First-principles data

Calculations on Mn2RhAu (Pmmm) with r2SCAN yield a formation enthalpy of -0.43 eV/atom.

Calculations on BiPa3S8 (R-3m) with HSE06 yield a theoretical band-gap energy of 0.73 eV.